Sc6TeSe5 [C2/m]
functional: r2SCAN
unscreened plasma energy of free electrons: 3.52 eV
least unscreened plasma energy over polarisations: 2.72 eV
lowest plasmon: 2.37 eV
width of clear window above plasmon: 0.00 eV
plasmonic quality −ε1/ε2 at 633 nm: 0.97
sunlight absorbed by an opaque piece: 45 %

Sn$_4$SbAsSe$_2$ [#10]
functional: r2SCAN+rVV10
unscreened plasma energy of free electrons: 5.83 eV
least unscreened plasma energy over polarisations: 5.63 eV
lowest plasmon: 15.48 eV
plasmonic quality −ε1/ε2 at 633 nm: 0.45
sunlight absorbed by an opaque piece: 33 %
daylight through a 10 nm film: 13 %

Y$_6$RhZn$_5$ [#65]
functional: r2SCAN
unscreened plasma energy of free electrons: 3.33 eV
least unscreened plasma energy over polarisations: 2.93 eV
lowest plasmon: 12.65 eV
sunlight absorbed by an opaque piece: 45 %
daylight through a 10 nm film: 33 %
width of hyperbolic range: 0.00 eV

Heusler Ni$_2$ZrGa
functional: r2SCAN
unscreened plasma energy of free electrons: 4.25 eV
lowest plasmon: 16.05 eV
sunlight absorbed by an opaque piece: 48 %
daylight through a 10 nm film: 29 %
mean interband ε2 from 800 to 2500 nm: 27